Computed values

Within r²SCAN+U, NaV(SO4)F2 in P21/m is found to have a cell volume per atom of 13.6 A^3/atom.
Within r²SCANh, the calcium titanium oxide CaTi2O4 in I41/a, No. 88 is found to have a theoretical bandgap of 1.70 eV.